First-principles data

| Formula | Symmetry | System | Theory | Remark | Result |
|---|---|---|---|---|---|
| tetragonal lead(II) titanate | #99 | Pt_i | r2SCAN | - | Bader charge of the Pt atom in charge state +2 0.74 e |
| ordered Mg0.5Zn0.5Se | #115 | Pt_Mg, atomically ordered alloy | r2SCAN+rVV10 | this charge state isn't settled | Bader charge of the Pt atom in charge state +2 0.13 e; Bader charge of the Pt atom in charge state +1 0.19 e |
| hexagonal germanium(IV) oxide | - | Pt_i | r2SCAN | - | Bader charge of the Pt atom in charge state +3 1.35 e; Bader charge of the Pt atom in charge state +2 0.91 e; Bader charge of the Pt atom in charge state +1 0.54 e; Bader charge of the Pt atom in charge state 0 0.07 e |
| ordered In0.5Al0.5P | #115 | Pt_In | r2SCAN | - | Bader charge of the Pt atom in charge state +2 -0.22 e; Bader charge of the Pt atom in charge state +1 -0.24 e; Bader charge of the Pt atom in charge state 0 -0.25 e; Bader charge of the Pt atom in charge state -2 -0.38 e |
| ordered In0.25Al0.75As | #215 | Pt_In, atomically ordered alloy | r2SCAN | - | Bader charge of the Pt atom in charge state +2 -0.28 e; Bader charge of the Pt atom in charge state -2 -0.46 e; Bader charge of the Pt atom in charge state -3 -0.93 e |
| ordered In0.25Al0.75P | #215 | Pt_Al, atomically ordered alloy | r2SCAN | this charge state isn't settled | Bader charge of the Pt atom in charge state -1 -0.31 e |